First-principles data

formula & system & theory & D(E) averaged from about 0.2 eV below to about 0.2 eV above E$_F$ [states/eV per atom] \\
\hline
Nb4W3Mo4 & (110) film, about 9 Å thick (on the ordered crystal's own axes), with Cr for the outermost W & hybrid DFT (HSE06) & 0.587 \\